Simulation summary

PBEsol+SOC gives LaScCu2 (space group Fm-3m, No. 225) a D(E) averaged from about 0.2 eV below to about 0.2 eV above E$_F$ of 0.932 states/eV per atom.
r²SCAN+D3(BJ) predicts that SrLaNO (space group R3m) has a volume of 17.9 Å3/atom.
MACE-MPA-0 (machine-learned potential) predicts that MgCd2ZnO4 (space group R3m) (remark: without LO-TO splitting) has a highest-frequency Γ mode without LO–TO splitting of 557 cm-1.
DFT-HSE06 predicts that barium manganese oxide (BaMnO$_2$) (space group No. 63) (on the lattice of BaCuO2) has a calculated electronic band gap of 0.00 eV.
AM05 predicts that SrFe2O6 (space group P-31m) (remark: not the ground state) has a volume of 12.4 Å3/atom.
DFT-r2SCAN predicts that tin iron iodide (SnFe$_2$I$_6$) (space group No. 12) (remark: doubtful: it includes the strain energy of another functional's geometry) has an enthalpy of formation of -0.53 eV per atom.
mBEEF gives FrTl2NbSe2S2 (space group Fmm2) a hole effective mass (harmonic mean over directions) of 0.751 m_e and an enthalpy of mixing ΔH$_{mix}$ from the I$\bar{4}$2m end members FrTl$_2$NbS$_4$ and FrTl$_2$NbSe$_4$ of -8.892 meV/atom.
TPSS predicts that cadmium zinc selenide (Cd$_3$ZnSe$_4$) (space group No. 160) (remark: doubtful: it includes the strain energy of another functional's geometry) has an enthalpy of formation of -0.60 eV per atom.